Li2PtH6 [Fm-3m] (+2.4% biaxial strain in the (001) plane) was studied in PBEsol, where its softest optical mode frequency at q = 0 (negative if unstable) equals 158.4 cm-1, its one-third of the trace of the high-frequency dielectric tensor equals 4.330, its long-wavelength index of refraction (isotropic average) equals 2.081 and its signed birefringence (n_ε − n_ω) equals 0.001.
Within PBEsol, O8SiSn6 [F-43m] (at 7.5 GPa) is found to have a softest optical mode frequency at q = 0 (negative if unstable) of -84.07 cm-1.
FeCoNi2 [P4/mmm] (+1% biaxial strain in the (001) plane) was studied in r2SCAN, where its softest optical mode frequency at q = 0 (negative if unstable) equals 198.1 cm-1.
Hg5MgSe4Te2 [P3m1] (+2% biaxial strain in the (0001) plane, other dimensions held) was studied in PBEsol, where its softest optical mode frequency at q = 0 (negative if unstable) equals 15.71 cm-1.